First-principles data

Formula  Case  Theory  Remark  Core-level Zn 2p3/2 binding-energy shift (relative to the substrate's own line) [eV]
hydroxylated (0001) surface of wurtzite ZnO with 5.6 bridging OH groups per nm²  surface Zn atom (bonded to 3 O, and to O of the adsorbate; 1.3 Å below the adsorbate-free surface's top heavy atom) beside the adsorbed product of the step O-ZnEt* + OH → O-Zn(OH)* + Et (earlier: ZnEt2 binds at O-H and loses Et as C2H6), coverage 0.92 per nm²  HSE06 ΔSCF on r2SCAN+rVV10 geometries  its lab check passed, but had no case like this; the slab has an unscreened polarization field; the slab's own field lowers the top's lines by roughly 0.2 eV against the substrate's; the product may have lower forms  0.46